Computed values

formula	case	functional	remark	core-level O 1s binding-energy shift (relative to its element's mean in the defect-free film) [eV]
amorphous InGaZnO4	O atom (neighbours Ga at 1.86 Å (which has 5 O), Ga at 1.88 Å (5 O), Zn at 1.89 Å (4 O); 2.9 Å from the defect) at an O vacancy holding one H (charge -1; as H on metal; the missing O was bonded to 1 In, 2 Ga and 1 Zn; nearest metals Zn at 1.8 Å, Ga at 2.2 Å, Ga at 2.4 Å, In at 2.5 Å and Ga at 2.9 Å)	LAK ΔSCF on r2SCAN geometries	not checked against measurements; a learned potential made the glass; it may ionize in a larger cell; metals trap two of the electrons, and in HSE06 such forms are almost never as stable as charge +1; includes a lasting rearrangement of the glass; without the cell's charged background, about 0.2 eV higher per unit of positive charge	-0.28